Computed values

Zr2TiSSe5 in Cm; r²SCAN+D3(BJ); E_f: -1.52 eV atom⁻¹
SnAl2Se in I-42d; DFT-PBEsol; E_f: -0.20 eV atom⁻¹
Cd2GaZr in I4/mmm; DFT (r2SCAN); E_f: -0.17 eV atom⁻¹
IrCrSe in Cmcm; r²SCAN+D3(BJ); E_f: -0.25 eV atom⁻¹